Computed values

CsAg2TaTe4 (P2) by r²SCAN -> bulk modulus 13 GPa
PrSiB<sub>3</sub> (I-4m2) by GGA-PBE -> bulk modulus 135 GPa
LiGe (I41/a) by r²SCAN -> bulk modulus 45 GPa
LiTlPo (R-3m) by r²SCAN+rVV10 -> bulk modulus 20 GPa
NiAs<sub>2</sub>O<sub>6</sub> (P-31m) by r²SCAN+U -> bulk modulus 175 GPa
Mg<sub>7</sub>Bi (P-6m2) by GGA-PBE -> bulk modulus 38 GPa
CoMn<sub>2</sub>FeO<sub>6</sub>(OH)<sub>2</sub> (Pm) by r²SCAN -> bulk modulus 190 GPa
Li<sub>2</sub>MgSn (F-43m) by r²SCAN -> bulk modulus 39 GPa
KNa<sub>2</sub>Sb (Fm-3m) by r²SCAN -> bulk modulus 21 GPa
ZrGeAs (P4/nmm) by r²SCAN -> bulk modulus 118 GPa
GdTi<sub>6</sub>Sn<sub>4</sub> (R-3m) by r²SCAN -> bulk modulus 100 GPa
LiTiO<sub>2</sub> (I4<sub>1</sub>/amd) by r²SCAN -> bulk modulus 174 GPa
Y<sub>2</sub>NiN<sub>2</sub> (I4/mmm) by r²SCAN -> bulk modulus 154 GPa
ZrMo2O8 (P-3m1) by r²SCAN -> bulk modulus 29 GPa [lab value: ZrMo2O8 (α, P-31c): bulk modulus 17 GPa]
LaThPSe<sub>3</sub> (P2<sub>1</sub>/m) by r²SCAN+rVV10 -> bulk modulus 82 GPa
Ti2CS (P63/mmc) by r²SCAN -> bulk modulus 189 GPa [lab value: bulk modulus 145 GPa (sound velocities)]